- CO₂ [Pbcn, #60]: HSE06+D3(BJ) computed Eg^dir 8.462 eV
- AlScCl₆, free-standing 2D crystal, +1.5% biaxial strain in its plane: PBEsol electron affinity 4.27 eV